Within PBEsol on HSE06 geometries, the C-Ti pair (C_N–Ti_Al) in 2H-AlN (charge -1, spin 1/2, about Cs symmetry, nucleus: Al with 3 N at 1.91 to 1.92 Å and 1 C at 1.92 Å, 3.0 Å from the atom with the most spin) is found to have a ²⁷Al CQ of -4.59 MHz and a local spin population from Voronoi analysis of 0.003 electrons.